Computed values

formula, space group, case, theory, computed bandgap [eV]
L12 Pt3Sn, Pm-3m, +2% biaxial strain in the (001) plane, PBEsol+SOC, 0.0